Simulation summary

Compound; Symmetry; Case; Functional; Remark; Result
amorphous In-Ga-Zn oxide (In:Ga:Zn = 2:1:2); -; "O atom (bonded to 1 In, 1 Ga and 2 Zn; 2.51 Å from the defect) at an O vacancy (charge 0; the missing O was bonded to 2 In and 2 Zn; nearest metals Zn at 1.6 Å, Zn at 1.7 Å, In at 1.9 Å, In at 2.6 Å and Ga at 3.4 Å)"; LAK on r2SCAN geometries; "such values missed their lab check; a learned potential made the glass"; ¹⁷O QCC (C_Q) -2.32 MHz
an isolated pair of neutral Se and In atoms; -; lowest electronic state found, relative to the separate atoms; scalar-relativistic Hartree-Fock; "not checked against measurements; the basis may hold a barely bound electron too tightly"; interaction energy ΔE_int at 0.4 Å 4815.0 eV
amorphous InGaZnO₄; -; "Ga atom (neighbours O at 1.82, 1.85, 1.89 and 1.95 Å; nearest metal Ga at 3.03 Å; 2.82 Å from the defect) at interstitial H (charge 0; as H on metal; nearest metals Zn at 1.7 Å, Ga at 2.2 Å, Zn at 2.8 Å, Ga at 2.8 Å and Ga at 3.0 Å)"; r²SCAN; "a learned potential made the glass; this form is never the stable one in HSE06"; "atomic s spin population ρ_s in the PAW sphere -0.003 electrons; p-orbital spin population in the atom's PAW sphere -0.003 electrons; d spin density integrated over the atom's PAW sphere 0.002 electrons"
intermetallic Ni₂Al₃; P-3m1, trigonal; off-center substitutional H at the Al site, 1a sublattice of Al; PBEsol + defect scattering theory; not checked against measurements; Tr(Δρ_0)/(3c) (c → 0) 10.5 μΩ cm per at.%
one Sc atom filling a single Mo vacancy 1.1 Å beneath the Si-terminated (112) facet of tetragonal-phase MoSi₂; -; -; RPBE on rescaled rev-vdW-DF2 geometries; the same calculation in rev-vdW-DF2 missed its lab check on pure metals; "energy to replace one molybdenum atom with scandium using the elemental solids as reservoirs 0.61 eV; segregation energy relative to the equivalent site 5.0 Å below the surface (negative if this site is favored) -0.89 eV"
bare monoclinic WO₃(001) substrate; -; ordered monolayer of the thiol C11H24S (R-SH → RS* + H*, R = undecyl, H* on a surface anion), 3.69 molecules/nm², 2 per cell; rev-vdW-DF2; "this kind of calculation missed its lab check; such changes were mostly too negative; protons moved, so the layer isn't quite the equation's product"; Φ_coated − Φ_uncoated (step in E_vac at zero band bending) -1.91 eV
a single Ru adatom on Ti(0001); -; -; GGA-PBEsol; the program warned about an electronic state; "shortest interatomic distance to Ti at the top of the lowest hopping barrier 2.23 angstrom; saddle-point height over the outermost atom of the clean surface, lowest-energy hopping path 1.56 angstrom; adatom spin moment magnitude (Hirshfeld) at the lowest-barrier hopping saddle point 0.01 Bohr magnetons"
bare Cu(111) slab; -; "reaction [C2F3O2]* + HfCp(NMe2)3 → NMe2* + [C2F3O2]Hf(C5H5)(NMe2)2* (HfCp(NMe2)3 = (cyclopentadienyl)tris(dimethylamido)hafnium) at a full inhibitor layer of CF3COOH (bound by CF3COOH → C2O2F3* + ½ H2; 6.1 per nm²), 10 Pa gas pressure, 1.48 nm² cell"; transition-state theory on rev-vdW-DF2//r2SCAN+rVV10; "not checked against measurements; a surface atom is drawn up, over an unknown barrier; an unconfirmed saddle; its electronic state is in doubt; the adsorbed precursor is ionized, so this holds only at about one per cell; the product can fall back, so it assumes a further step that takes 1 s; with estimated vibrations"; "base-10 logarithm of the per-site net rate in s⁻¹ at 150 °C, assuming no competing reactions -20.7; base-10 logarithm of the per-site net rate in s⁻¹ at 250 °C, assuming no competing reactions -19.7; base-10 logarithm of the per-site net rate in s⁻¹ at 350 °C, assuming no competing reactions -19.0"